Ba5Ti4TaO15 in Cmmm by hybrid DFT (HSE06) → maximum absolute site-projected moment within Ti spheres 0.27 μ_B
Ra3CdSi2O8 in P-3m1, #164 by DFT (r2SCAN) → effective mass of holes in the a–b plane 7.5 m0, hole effective mass along c 1.7 m0
C26H36Cd2N2Se6 in P-1 by r2SCAN+SOC → r2SCAN+SOC band gap 2.76 eV
W2GaSi3 in P4mm by DFT (r2SCAN) → optical absorption per unit volume of a small spherical particle in water between 400 and 700 nm 5.5 μm²/μm³, optical absorption per unit volume of a small spherical particle in water between 700 and 1350 nm 5.7 μm²/μm³
sodium thallide in P63/mmc, #194 by DFT (r2SCAN) → Tl 6s projected DOS at the Fermi level (states/eV per Tl atom) 0.036, Tl 6p projected DOS at the Fermi level (states/eV per Tl atom) 0.27
Hf3Ni4As4 in I-42m by hybrid DFT (HSE06) → calculated direct band gap 1.18 eV, bandgap calculated with spin–orbit coupling (SOC) 0.76 eV, calculated lowest direct energy gap with spin–orbit effects 1.14 eV
Ta4Pt5Ge5 in I-4 by r2SCAN shifted to the HSE06 gap → zero-frequency electronic refractive index 3.98, electronic dielectric constant 15.9, optical constant n at 589 nm 5.17, long-wavelength refractive-index anisotropy 0.004, double refraction for 589 nm light 0.058, direct-transition absorption onset at α = 1 × 10⁴ cm⁻¹ 2.11 eV
Mg3Pt4B3 in I-43d by DFT (r2SCAN) → Pt 5d electron count per atom (filled states) 9.0, normalized first moment of the occupied Pt 5d projected density of states about E_F -4.41 eV, B 2p electron count per atom (filled states) 2.9, normalized first moment of the occupied B 2p projected density of states about E_F -4.72 eV
TlCu2Br2Cl in Cmcm, #63 by r2SCAN+rVV10 → atomic volume 25 Å³/atom
double perovskite Sr2MnTeO6 in P21/c, #14 by hybrid DFT (HSE06) → calculated direct band gap 2.57 eV, bandgap calculated with spin–orbit coupling (SOC) 2.58 eV
ScMgAu6 in C2/m, #12 by DFT (r2SCAN) → bulk resistivity times mean free path along the axis where the product is largest 14.9 ×10⁻¹⁶ Ω m²
Cu(SO4)2 in C2/m, #12 by r2SCAN+SOC → m_L(Cu) with the spin axis along [−0.39 0 1] 0.007 μ_B, m_orb(Cu) for M ∥ b 0.044 μ_B
Y2Ru in I4/mcm, #140 by DFT (r2SCAN) → unscreened Drude plasma energy 3.36 eV, smallest eigenvalue of the unscreened plasma frequency tensor 3.17 eV, lowest-energy plasmon 11.59 eV, solar absorptance α_s (opaque) 43 %, visible light transmittance of a 10 nm film 22 %, hyperbolic bandwidth 0.00 eV
AuSn in P21/m by DFT (r2SCAN) → stiffness matrix element C46 -5.9 GPa
Li2Cu2O(SO4)2 in P42/m, #84 by r2SCAN+U → absolute value of eQV_zz/h at the sulfur nucleus 1.37 MHz, highest NQR transition frequency for S 0.777 MHz
TaNi5Pt6 in Cmmm by DFT (r2SCAN) → atomic volume 14 Å³/atom